Calculated properties

PdPtGe₂ (Pmc2₁), 1/1 superlattice by DFT-PBE -> E_form -0.47 eV per atom
MgSc₂O₄ (I4/mmm) by DFT-r2SCAN -> E_form -3.18 eV per atom
In₂Al₂SbAs₂P (Pmm2), 2/2 superlattice by SevenNet-0 (machine-learned potential) -> E_form -0.30 eV per atom
Pd2Ni2SeSTe2 (P3m1), 1 + 1 superlattice by PBE+D2 (remark: doubtful: it includes the strain energy of another functional's geometry) -> E_form -0.17 eV per atom
TiS₂ (titanium disulfide), two-dimensional structure by DFT-r2SCAN (remark: doubtful: it includes the strain energy of another functional's geometry) -> E_form -1.51 eV per atom
Fe4PdPtNi2 (P4/mmm), 1 + 1 superlattice by DFT-PBEsol -> E_form -0.10 eV per atom
A15 V3Si (Pm-3n) by DFT-PBEsol -> E_form -0.51 eV per atom; vs experimental value: formation enthalpy = -37 kcal/mol (A15, 298 K)
BaSrMg₄Bi₄ (P-3m1), 1/1 superlattice by DFT-PBEsol (remark: doubtful: it includes the strain energy of another functional's geometry) -> E_form -0.63 eV per atom
VNbAsP (Imm2) by PET-OMAD-S (machine-learned potential) -> E_form -0.83 eV per atom
Sc2AlGaN4 (P4/mmm), 1 + 1 superlattice by DFT-PBEsol -> E_form -1.29 eV per atom
CsKNa₂Au₄ (Pmmm), 1/1 superlattice by MACE-MPA-0 (machine-learned potential) -> E_form -0.26 eV per atom
FeCoPt₄Ni₂ (Pmmm), 2/2 superlattice by DFT-PBEsol -> E_form -0.14 eV per atom
Be₄CuCd (F-43m) by SCAN (remark: doubtful: it includes the strain energy of another functional's geometry) -> E_form 0.00 eV per atom
MnCoAs₂P₂ (P2), 2/2 superlattice by DFT (LDA) (remark: doubtful: it includes the strain energy of another functional's geometry) -> E_form -0.44 eV per atom
K2PtC2 (P-3m1) by DFT-PBEsol -> E_form -0.04 eV per atom
PdPtCd4Zn2 (Pmm2), 2 + 2 superlattice by DFT-r2SCAN -> E_form -0.22 eV per atom